Calculated properties

DFT-r2SCAN gives Cu2RhSn [P4/mmm] a reflectivity at 450 nm of 54 %, a reflectivity at 550 nm of 48 %, a reflectivity at 633 nm of 53 % and a reflectivity at 650 nm of 53 %. DFT-r2SCAN predicts that Al2Cu3Pd [Fddd] has a reflectivity at 450 nm of 51 %, a reflectivity at 550 nm of 49 %, a reflectivity at 633 nm of 68 % and a reflectivity at 650 nm of 70 %. DFT-r2SCAN gives GaHf2Mn [P4/mmm] a reflectivity at 450 nm of 56 %, a reflectivity at 550 nm of 55 %, a reflectivity at 633 nm of 56 % and a reflectivity at 650 nm of 56 %. DFT-r2SCAN predicts that InPd2Y [Fm-3m] has a reflectivity at 450 nm of 20 %, a reflectivity at 550 nm of 48 %, a reflectivity at 633 nm of 69 % and a reflectivity at 650 nm of 72 %. DFT-r2SCAN predicts that Ba2Pt3Zn [Pmm2] has a reflectivity at 450 nm of 45 %, a reflectivity at 550 nm of 43 %, a reflectivity at 633 nm of 43 % and a reflectivity at 650 nm of 42 %. DFT-r2SCAN predicts that Ir2RhSc3Sn3 [P-62m] has a reflectivity at 450 nm of 48 %, a reflectivity at 550 nm of 47 %, a reflectivity at 633 nm of 46 % and a reflectivity at 650 nm of 45 %. DFT-r2SCAN predicts that TbFe2Si2 [I4/mmm] has a reflectivity at 450 nm of 39 %, a reflectivity at 550 nm of 45 %, a reflectivity at 633 nm of 46 % and a reflectivity at 650 nm of 47 %. DFT-r2SCAN gives GePrSi [Imma] a reflectivity at 450 nm of 53 %, a reflectivity at 550 nm of 58 %, a reflectivity at 633 nm of 62 % and a reflectivity at 650 nm of 63 %. DFT-r2SCAN predicts that Ni5SiSn [P4/mmm] has a reflectivity at 450 nm of 51 %, a reflectivity at 550 nm of 58 %, a reflectivity at 633 nm of 65 % and a reflectivity at 650 nm of 66 %. DFT-r2SCAN predicts that Ba3Mg4Pd4 [Immm] has a reflectivity at 450 nm of 45 %, a reflectivity at 550 nm of 52 %, a reflectivity at 633 nm of 56 % and a reflectivity at 650 nm of 57 %. DFT-r2SCAN predicts that Ca3InGa [Cmcm] has a reflectivity at 450 nm of 50 %, a reflectivity at 550 nm of 64 %, a reflectivity at 633 nm of 70 % and a reflectivity at 650 nm of 71 %. DFT-r2SCAN gives LuSn2 [Cmcm] a reflectivity at 450 nm of 54 %, a reflectivity at 550 nm of 57 %, a reflectivity at 633 nm of 59 % and a reflectivity at 650 nm of 60 %. DFT-r2SCAN predicts that Zr6NiAl2 [P-62m] has a reflectivity at 450 nm of 52 %, a reflectivity at 550 nm of 53 %, a reflectivity at 633 nm of 58 % and a reflectivity at 650 nm of 57 %. DFT-r2SCAN gives AlLa7 [Fm-3m] a reflectivity at 450 nm of 72 %, a reflectivity at 550 nm of 76 %, a reflectivity at 633 nm of 73 % and a reflectivity at 650 nm of 72 %. DFT-r2SCAN predicts that CaLaRhCu [Amm2] has a reflectivity at 450 nm of 51 %, a reflectivity at 550 nm of 50 %, a reflectivity at 633 nm of 50 % and a reflectivity at 650 nm of 51 %. DFT-r2SCAN predicts that CuGa6Ru5 [Immm] has a reflectivity at 450 nm of 44 %, a reflectivity at 550 nm of 48 %, a reflectivity at 633 nm of 50 % and a reflectivity at 650 nm of 50 %. DFT-r2SCAN predicts that barium rhodate (BaRhO3) [P63/mmc] has a reflectivity at 450 nm of 20 %, a reflectivity at 550 nm of 19 %, a reflectivity at 633 nm of 15 % and a reflectivity at 650 nm of 15 %. DFT-r2SCAN gives Al2IrRh [Fm-3m] a reflectivity at 450 nm of 42 %, a reflectivity at 550 nm of 45 %, a reflectivity at 633 nm of 49 % and a reflectivity at 650 nm of 50 %. DFT-r2SCAN gives Y6NiS5 [C2/m] a reflectivity at 450 nm of 25 %, a reflectivity at 550 nm of 36 %, a reflectivity at 633 nm of 44 % and a reflectivity at 650 nm of 45 %. DFT-r2SCAN gives CaPd2Ge [Cmcm] a reflectivity at 450 nm of 48 %, a reflectivity at 550 nm of 53 %, a reflectivity at 633 nm of 58 % and a reflectivity at 650 nm of 59 %. DFT-r2SCAN gives Ta2NbW [P4/mmm] a reflectivity at 450 nm of 49 %, a reflectivity at 550 nm of 48 %, a reflectivity at 633 nm of 53 % and a reflectivity at 650 nm of 55 %. DFT-r2SCAN predicts that IrRh5Ta6 [Immm] has a reflectivity at 450 nm of 57 %, a reflectivity at 550 nm of 57 %, a reflectivity at 633 nm of 50 % and a reflectivity at 650 nm of 49 %. r2SCAN+rVV10 predicts that InMg2Sb2 [P-3m1] has a reflectivity at 450 nm of 56 %, a reflectivity at 550 nm of 49 %, a reflectivity at 633 nm of 40 % and a reflectivity at 650 nm of 39 %. DFT-r2SCAN predicts that Au3Pd [Pmmn] has a reflectivity at 450 nm of 51 %, a reflectivity at 550 nm of 56 %, a reflectivity at 633 nm of 58 % and a reflectivity at 650 nm of 58 %.